Computed values

S (P3121) was studied in r2SCAN (remark: doubtful: it relaxed to a cell whose proportions differ from the given one's by over 8%), where its theoretical smallest direct gap equals 2.597 eV. GeSiO4 (C2221) (-1% biaxial strain in the (010) plane) was studied in HSE06+D3(BJ), where its theoretical smallest direct gap equals 6.306 eV. Within PBE+D3(BJ), In<sub>2</sub>Ga<sub>2</sub>SSe<sub>3</sub> (P3m1) (uniaxial strain ∥ [11-20]: -2%) is found to have a mean strain normal to the load axis of 0.457 %. HfZrO4 (P-4m2) (+3.6% biaxial strain in the (001) plane, other dimensions held) was studied in HSE06@PBE, where its theoretical band-gap energy equals 5.64 eV. Zr<sub>3</sub>N (R-3c) (-2.25% biaxial strain parallel to (0001)) was studied in LDA (VWN), where its electronic density of states at the Fermi level N(E<sub>F</sub>) equals 0.875 states/eV per atom. Within PBE, L12 ScPt3 (Pm-3m) (remark: doubtful) is found to have an average band velocity magnitude at E<sub>F</sub> of 3.771 10⁵ m/s. Within HSE06@PBE, KMgSb (P4/nmm) (-4.5% biaxial strain parallel to (001)) is found to have a theoretical smallest direct gap of 2.148 eV. Within HSE06, titanium orthosilicate (P6<sub>3</sub>mc) is found to have a theoretical smallest direct gap of 5.795 eV.